Formula, Case, Method, Remark, Fermi level above the monoclinic HfO2 VBM at which charge states +2 and +1 have equal formation energy [eV]
"missing O atom with 2 H atoms added, near the boundary of monoclinic HfO2(001) on amorphous SiO2", at a depth of 0.2 Å in monoclinic HfO2 from interface 1, HISS, one site in one model; a metastable level in HSE06; a nearby site is lower; a lower state of another sort isn't counted; includes a wider rearrangement of the stack; the same calculation in HSE06 missed its lab check, 5.20